First-principles data

Within hybrid DFT (HSE06), Cs2Pt3Se4 (Fmmm) is found to have a calculated band gap of 2.2 eV. Zr8C2N3 (C2/m) was studied in DFT (r2SCAN), where its bulk modulus equals 181 GPa. Within DFT (r2SCAN), kyawthuite (BiSbO4) is found to have a density of 8.31 g/cm³, an energy above competing phases of -73 meV/atom and a cohesive energy of 4.21 eV/atom. Within r2SCAN+rVV10, La3InBr3 (Pm-3m) is found to have an elongation of the equilibrium shape of 1, a flatness of the equilibrium shape of 1, a mean surface energy of the equilibrium shape of 0.556 J/m² and a formation energy of a 5 nm particle of -1.364 eV per atom. A (13-3) slab of GaAlSe3 (Cc) was studied in DFT (r2SCAN), where its surface energy equals 0.5 J/m². Rb3ReN3 (P2_1/c) was studied in an optimally tuned hybrid with spin-orbit coupling, where its calculated band gap equals 3.1 eV. A (01-2) slab of Mg16Sn8Ge8AsP31 (P1) was studied in DFT (r2SCAN) (remark: may be polar), where its surface energy equals 0.9 J/m². Within r2SCAN+rVV10, Sb17S27 (P1) is found to have a volume of 25 Å³ per atom. A (100) slab of Mg2Ni4C (I4_1/amd) (no spin) was studied in DFT (r2SCAN), where its work function equals 4.5 eV. Cu8InGa7O16 (P1) was studied in DD-r2SCANH with spin-orbit coupling, where its calculated band gap equals 1.0 eV. Within DFT (r2SCAN), a (110) slab of CeRhGe3 (I4mm) is found to have a surface energy of 1.2 J/m². Within DFT (r2SCAN), Cs2K2Cd3O5 (P-1) is found to have a net magnetic moment of 0.0 μB per atom. Within the study of a defect (r2SCAN, against HSE06's band edges, with one trapped carrier's self-interaction removed), Y on Hf's site in Hf(CN2)2 (Pbcn) is found to have a defect's formation energy in mid-gap, under the growth that favours it of 0.93 eV. ZrTi5N6 (C2/m) was studied in DFT (r2SCAN) (remark: 100% if the elements aren't told apart), where its share of the equilibrium shape on its main form of face equals 67 %. Interstitial Li in ZrW2O8 (P213) was studied in r2SCAN, against HSE06's band edges, where its defect's donor level, below the conduction-band bottom equals 1.11 eV and its defect's deepest level, from the nearer band edge equals 1.11 eV. Within DFT (r2SCAN), TaS (P-6m2) is found to have a formation energy of -0.8 eV per atom.